formula	symmetry	system	theory	remark	result
Eu4AgAs	Cmmm, No. 65	-	r2SCAN+SOC	doubtful	D(E) averaged from about 0.2 eV below to about 0.2 eV above E_F 1.218 states/eV per atom
palladium monogermanide (PdGe)	P4/nmm, No. 129	-	r2SCAN+rVV10	-	D(E) averaged from about 0.2 eV below to about 0.2 eV above E_F 0.220 states/eV per atom; mean Fermi speed 8.315 10⁵ m/s
Ca2Sn2SiP	P4mm, No. 99	-	optB88-vdW	-	D(E) averaged from about 0.2 eV below to about 0.2 eV above E_F 0.417 states/eV per atom
TiRh3	Pm-3m	-1.5% uniaxial strain along [111]	BLYP	-	D(E) averaged from about 0.2 eV below to about 0.2 eV above E_F 1.006 states/eV per atom; mean Fermi speed 3.828 10⁵ m/s; elastic strain energy 3.627 meV/atom; uniaxial stress σ (positive in tension) -5.231 GPa